First-principles data

We ran r²SCAN+rVV10 on a cluster of 4 Nb atoms on the bare (0001) surface of α-Al₂O₃ (lowest-energy non-flat-lying structure) and found that its minimum Nb–Nb distance within the cluster is 2.17 Å, its d_min(O_surf) is 2.24 Å, its net Bader charge of the cluster is 0.87 e, its μ_spin(cluster), Hirshfeld is 1.9 Bohr magnetons and its energy to detach the cluster from the support with its shape held frozen (positive if bound) is 6.33 eV.